{"formula": "Ga5 Pt1 Sc6", "sg": "Cmmm, orthorhombic", "xc": "r²SCAN", "reflectance at 450 nm [%]": 50, "reflectance at 550 nm [%]": 54, "reflectance at 633 nm [%]": 55, "reflectance at 650 nm [%]": 55}